1. FeCoB (Fmmm), (110) surface, t_film = 3.5 Å: GGA-PBEsol magnetization M 1.09 μB/atom
2. ferroelectric LiNbO3 (R3c), (11-20) surface, 5.1 Å film: HSE06@PBE CBM depth below vacuum 2.29 eV; vs measured: LiNbO3 (R3c): electron affinity 1.5 eV
3. GaAlNAs (P3m1): GGA-PBEsol a-axis length 3.566 Å, length of lattice vector c 5.990 Å
4. β-MoSi2 (P6_222), (0001) surface, t_film = 4.4 Å: revPBE vacuum work function 4.07 eV; vs measured: MoSi2 (I4/mmm): work function 4.73 eV
5. RuIrGaAl (P4mm): PET-OMat-S (machine-learned potential) Hill-averaged shear modulus GH 103.7 GPa, VRH Young's modulus 267.1 GPa, C11 351.1 GPa, C12 139.1 GPa, C13 141.3 GPa, C33 351.0 GPa
6. W3GeSi5 (Imm2): GGA-PBEsol calculated band gap 0.00 eV
7. hexagonal GaTe (P6_3/mmc), isolated sheet, thickness of 3 layers: PBE+D3(BJ) E_vac − E_VBM 4.70 eV; vs measured: GaTe (C2/m): ionisation energy 4.95 eV
8. ordered Sn0.25Si0.25Ge0.5 (C2/m): GGA-PBE calculated band gap 0.00 eV
9. ordered GaSe0.75S0.25 (P3m1), I incorporated on the Se sublattice (ISe) (site 1 of 3), substitution level 1/12: r²SCAN+D3(BJ) net μ_spin per cell 0.941 Bohr magnetons, maximum spin magnetic moment on a single atom 0.051 Bohr magnetons
10. GeTe, neutral Te-site vacancy (VTe) in a sheet, calculated in a cell of 36 atoms: BLYP CBM depth below vacuum 3.49 eV
11. Ni2Cu3 (C2/m), (001) surface, t_film = 3.9 Å: LDA (remark: doubtful: it includes the strain energy of another functional's geometry) surface energy per unit area 2.87 J/m2
12. AgNiIn (I4mm), (100) surface, t_film = 7.9 Å: PET-OMat-S (machine-learned potential) surface energy per unit area 1.00 J/m2
13. Pb4TeS3 (Pm-3m): GGA-PBE calculated band gap 0.24 eV
14. Zn2NCl (R3m), isolated sheet, thickness of 2 layers: PBE+D3(BJ) cleavage energy 0.37 J/m2
15. AgCuNiSn (Pmn21): MACE-MPA-0 (machine-learned potential) cell volume per atom 15.4 Å^3/atom
16. ordered Mo0.5W0.5Si2 (P4/nmm), (100) surface, t_film = 9.7 Å: GGA-PBE surface energy per unit area 2.63 J/m2
17. MoTaS4 (P-6m2), neutral Cu interstitial, 24-atom cell: r²SCAN+rVV10 near-Fermi-level density of states (DOS, window half-width ≈ 0.4 eV) 0.238 states/eV per atom
18. TaNbCN (Pm): GGA-PBEsol a-axis length 4.414 Å, length of lattice vector b 4.420 Å, length of lattice vector c 6.961 Å
19. matlockite-type BaFCl, (100) surface, t_film = 8.7 Å: GGA-PBE E_vac − E_VBM 6.30 eV
20. Rb2OsBr6 (Fm-3m), (111) surface, 17.9 Å film: WC (remark: doubtful: it includes the strain energy of another functional's geometry) surface energy per unit area 0.11 J/m2
21. Si6C5Ge (P31m), Sn incorporated on the Si sublattice (SnSi) (site 3 of 3), substitution level 1/18: r²SCAN a-axis length 5.607 Å, length of lattice vector c 5.296 Å, average of the 3 shortest interatomic distances from the doping site 2.184 Å, per-atom volume change ΔV/V0 2.244 %
22. ordered Ge0.125Si0.875 (Pm), neutral Ge-site vacancy (VGe), calculated in a cell of 32 atoms: r²SCAN mean outward relaxation of the nearest neighbours around the defect -0.154 Å, greatest distance moved by any host atom 0.300 Å
23. TlInP2 (R3m), (11-20) surface, t_film = 8.5 Å: GGA-PBE surface energy per unit area 0.47 J/m2
24. Ta2WMo2 (C2/m), (100) surface, 6.5 Å film: GGA-PBEsol near-Fermi-level density of states (DOS, window half-width ≈ 0.2 eV) 1.210 states/eV per atom